Ga_i at the a-SiO$_{2}$/a-InGaZnO$_{4}$ interface (model no. 2), 2.3 Å into the amorphous SiO2 from interface 2, bonded to 4 O at charge +3, bonded to 1 O at charge +1; HISS (remark: one site in one model; a metastable level in HSE06; not converged with the cell's size; its depth differs with its charge; the same calculation in HSE06 missed its lab check); E(+3/+2) − E$_{V}$, with E$_{V}$ of amorphous InGaZnO$_{4}$ 3.40 eV